At the r²SCAN level, TbBi₂O₄I (P4/mmm) shows an average frequency weighted by the Tb partial VDOS of 127 cm^-1, an average frequency weighted by the Bi partial VDOS of 111 cm^-1, an average frequency weighted by the O partial VDOS of 382 cm^-1 and an average frequency weighted by the I partial VDOS of 72 cm^-1.

According to r2SCAN+rVV10, MgHgSe₂ (Pmn2₁) has an average frequency weighted by the Mg partial VDOS of 246 cm^-1, an average frequency weighted by the Hg partial VDOS of 58 cm^-1 and an average frequency weighted by the Se partial VDOS of 140 cm^-1.

At the r²SCAN level, Np2Se5 (P42/nmc) shows an average frequency weighted by the Np partial VDOS of 77 cm^-1 and an average frequency weighted by the Se partial VDOS of 130 cm^-1.

At the r²SCAN level, Li₃BS₃ (Pnma) shows an average frequency weighted by the Li partial VDOS of 300 cm^-1, an average frequency weighted by the B partial VDOS of 627 cm^-1 and an average frequency weighted by the S partial VDOS of 233 cm^-1.

According to r²SCAN, BeGeAsP (I2₁2₁2₁) has an average frequency weighted by the Be partial VDOS of 498 cm^-1, an average frequency weighted by the Ge partial VDOS of 202 cm^-1, an average frequency weighted by the As partial VDOS of 189 cm^-1 and an average frequency weighted by the P partial VDOS of 309 cm^-1.

According to r²SCAN, Pt₂Al (Pnma) has an average frequency weighted by the Pt partial VDOS of 109 cm^-1 and an average frequency weighted by the Al partial VDOS of 279 cm^-1.

According to r2SCAN+rVV10, GeOF₂ (Pnna) has an average frequency weighted by the Ge partial VDOS of 288 cm^-1, an average frequency weighted by the O partial VDOS of 507 cm^-1 and an average frequency weighted by the F partial VDOS of 325 cm^-1.

At the r²SCAN level, BaCa4Cu2N4 (P4/ncc) shows an average frequency weighted by the Ba partial VDOS of 82 cm^-1, an average frequency weighted by the Ca partial VDOS of 213 cm^-1, an average frequency weighted by the Cu partial VDOS of 178 cm^-1 and an average frequency weighted by the N partial VDOS of 400 cm^-1.